formula & space group & system & functional & remark & result \\
\hline
tetragonal Ag₂Y(100) surface & I4/mmm & 7.3 Å slab & PBE & - & near-Fermi-level density of states (DOS, window half-width ≈ 0.2 eV) 0.667 states/eV per atom \\
SnGe & Imm2 & In substituting for Sn (site 1 of 5), 10% In & RPBE & doubtful & near-Fermi-level density of states (DOS, window half-width ≈ 0.4 eV) 0.153 states/eV per atom \\
rhombohedral Al₄CdPt & R3̄m & - & PET-OMat-S (machine-learned potential) & - & bulk modulus B0 85 GPa \\
In4TeS3 & - & sheet & PBEsol & - & calculated band gap 1.74 eV \\
MgCd3O4 & P-43m & - & PBEsol & - & volume per atom 14.9 Å³/atom \\
monoclinic ordered W₀.₅Mo₀.₅S₁.₂₅Se₀.₇₅ & Cm & atomically thin sheet, 1 layer thick & SevenNet-0+D3(BJ) (machine-learned potential) & - & cleavage energy 0.53 J/m^2 \\
2H-copper gallium oxide(101̄0) surface & - & 7.6 Å slab & LDA & - & surface energy 0.98 J/m^2 \\
rhombohedral ordered Mg₀.₇₅Cd₀.₂₅S & R3m & Cu on the Cd site, -1.5% biaxial strain in the (111) plane, 1/4 doping & HSE06 & doubtful & M_tot per cell 1 Bohr magnetons \\